Calculated properties

Q: What does LAK give for Cu₄CaBaSi₄N₂ (space group Cmmm) (remark: doubtful: it includes the strain energy of another functional's geometry)?
A: The formation energy referenced to the I4/mmm phases of CaCu₂Si₂N and BaCu₂Si₂N is 23.93 meV atom⁻¹.